{"formula": "formation of the neutral complex [Zn(C4H5NO4)(H2O)3] from [Zn(H2O)6]²⁺ and C4H5NO4²⁻ with release of 3 H2O in aqueous solution", "case": "ligand, in any protonation state: iminodiacetate", "xc": "PBE0-D3(BJ)/SMD//B3LYP-D4 with 12 explicit outer waters", "remark": "the same calculation in ωB97M-V/SMD missed its lab check; the method's mean absolute error on like measurements is 2.2 log units; a structure keeps a stray imaginary mode", "log₁₀ K_bind (25 °C)": 15.8}
{"formula": "an O vacancy holding one H in amorphous In-Ga-Zn oxide (In:Ga:Zn = 2:1:1)", "case": "mean over sites", "xc": "HSE06 (relaxed in HSE06)", "remark": "a learned potential made the glass; not checked against measurements; leaves out levels buried in the valence band, so may be too shallow; some of its traps are shallow in r2SCAN, and may ionise in a larger cell", "filled Kohn-Sham defect level relative to the conduction band minimum, charge -1 [eV]": -0.83}
{"formula": "monoclinic (P21/c) Hf0.5Zr0.5O2 with La on 6.25% of the cation sites, Sc on 6.25% of the cation sites and compensating vacancies on 3.12% of the O sites", "case": "stress-free, one quasi-random Hf14Zr14La2Sc2O62 cell", "xc": "LDA", "remark": "not checked against measurements", "pseudocubic lattice parameter, shortest axis [Å]": 5.106, "intermediate pseudocubic lattice constant [Å]": 5.168, "longest pseudocubic lattice parameter [Å]": 5.235}
{"formula": "a free-standing (111) film of 5 cation layers cut from monoclinic (P21/c) Hf0.5Zr0.5O2", "case": "Hf and Zr in alternate planes, with 3 H2O taken up on each face per 49 Å² cell", "xc": "LDA on r2SCAN+rVV10 geometries", "remark": "the same calculation in r2SCAN+rVV10 missed its lab check", "specific surface energy (mean of both faces, relative to the crystal and free H2O at 0 K) [J/m²]": -0.20, "mean H2O uptake energy per molecule, relative to the adsorbate-free film (negative if downhill) [eV]": -1.818}
{"formula": "gaseous MoMeF2⁻", "case": "quintet, anion of: difluoro(methyl)molybdenum", "xc": "ωB97M-V//ωB97X-D3(BJ)", "quintet-to-triplet electronic energy change [eV]": 0.23}
{"formula": "Mo(110) (clean surface)", "case": "reaction Ru(dmbd)(CO)3 → Ru(dmbd)(CO)2* + CO* (Ru(dmbd)(CO)3 = tricarbonyl(2,3-dimethylbutadiene)ruthenium), slab cell with a surface area of 1.12 nm²", "xc": "RPBE//r2SCAN+rVV10", "remark": "r2SCAN+rVV10 missed its lab check on barriers; a lower path may exist", "activation energy Ea referenced to the adsorbed state [eV]": 0.36, "transition-state energy relative to the separated reactants [eV]": -2.01}
{"formula": "polar orthorhombic ZrO2 (space group 29) with cation-site Ca at 3.12% and compensating O vacancies on 1.56% of the O sublattice", "case": "ε = +2% (biaxial), (001) film, Zr31CaO63 SQS supercell, uniform P reversal, oxygen moving across the cation planes via a Pbcm structure", "xc": "HSE06 on r2SCAN+rVV10 geometries", "remark": "not checked against measurements", "activation barrier for ferroelectric switching [meV per formula unit]": 177.1}
{"formula": "a-Si3N4 with mixed NH2/NH termination (restructured, 3.4 NH2 groups/nm² exchanged for Cl)", "case": "A = 1.16 nm² per surface cell", "xc": "rev-vdW-DF2//r2SCAN+rVV10", "remark": "a rebuilt layer, which a real surface needn't reach; one patch of a glass that a learned potential made", "shift of the vacuum level from the unmodified surface, relative to the potential deep in the slab [eV]": 1.20}